formula & symmetry & method & enthalpy of formation [eV/atom] \\
\hline
Mg6Cu2Zn & Immm, No. 71 & r2SCAN meta-GGA & -0.07 \\
Ta3V(PO4)6 & P1, No. 1 & r²SCAN+U & -2.77 \\